Calculated properties

GGA-PBEsol predicts that Sr2ScZrO6 (space group P21/c) has a density of states within about 0.4 eV of the Fermi energy of 0.887 states/eV per atom, a G_Hill of 66.58 GPa, an E_VRH of 172.1 GPa, a ν_H of 0.293, a polycrystalline longitudinal elastic wave velocity v_l of 6.745 km s⁻¹ and a S-wave velocity of the polycrystalline material of 3.651 km s⁻¹.

r2SCAN0 gives a vanadium substitutional on cadmium in cinnabar-type CdTe (space group P3121) (1 in 12) a computed width of the largest electronic gap close to E_F of 2.126 eV, a computed gap between the highest occupied and lowest unoccupied levels of 2.126 eV, a total magnetic moment per cell of 3 μ_B and a maximum site-projected spin moment of 2.704 μ_B. Experiment gives undoped CdTe (cubic, F-43m) a band gap of 1.45 eV.

r²SCAN gives Ir5Al (space group Cmmm) a lattice parameter a of 3.842 angstrom, a b of 11.61 angstrom and a c lattice constant of 3.799 angstrom.

HSE12 gives Ba3CaAg4Se2Te2F4 (space group I4mm) (remark: doubtful: it includes the strain energy of another functional's geometry) a formation energy referenced to the P4mm phases of Ba2Ag2SeTeF2 and Ca2Ag2SeTeF2 of 13.28 meV/atom.

r2SCAN+SOC gives WPt5Cu4 (space group P4/mmm) a density of states within about 0.2 eV of the Fermi energy of 0.689 states/eV per atom.

r²SCAN gives the (010) LaInPo2 surface (space group Amm2) (8.9 Å film) an electron affinity χ of 3.6 eV.

HSEsol predicts that the S_Br defect in LiBrF4 (space group I-4) (25% S) has a computed width of the largest electronic gap close to E_F of 3.428 eV, a computed gap between the highest occupied and lowest unoccupied levels of 3.428 eV, a total magnetic moment per cell of 1 μ_B and a maximum site-projected spin moment of 0.433 μ_B.

HSE gives the Te_Sn^0 defect in SrSn2Te3 (space group P-3m1) (24-atom cell, from the pure elements) (remark: doubtful: it includes the strain energy of another functional's geometry) an energy of formation of 2.1 eV.

HSE predicts that the Al_Se defect (3-fold site) in Bi2Se3O10 (space group C2/c) (1 in 6) (remark: doubtful: it includes the strain energy of another functional's geometry) has a substitutional energy of -2.8 eV.

optB88-vdW gives SrRuGe3 (space group I4mm) a density of states within about 0.4 eV of the Fermi energy of 0.552 states/eV per atom.

r²SCAN gives the B_C defect (site 3 of 3) in Zr8C4O (space group P-4m2) (1 in 8) a lattice parameter a of 4.648 angstrom, a c lattice constant of 9.613 angstrom, an average bond length at the dopant site (6 nearest neighbors) of 2.344 angstrom and a relative change in volume per atom of 0.836 %.

HSE03 predicts that Cu2ZnGeTeSe3 (space group P1) has a computed energy band gap of 0.8 eV.

HSE predicts that the Sc_Ba defect in NiAs-type BaO (space group P63/mmc) (1 in 18) has a computed width of the largest electronic gap close to E_F of 3.864 eV and a computed gap between the highest occupied and lowest unoccupied levels of 0.000 eV. When undoped BaO (Fm-3m) is measured, the band gap is 4.2 eV (single crystal).

PBE0 predicts that La2P2SeS (space group Pnma) has a computed energy band gap of 1.5 eV.

r²SCAN gives the (10-10) AuCu5 surface (space group P-62m) (7.8 Å film) a surface energy per unit area of 1.6 J/m².

r2SCAN+D3(BJ)-ATM gives RbAlO2 (space group I-42d) a computed energy band gap of 4.8 eV.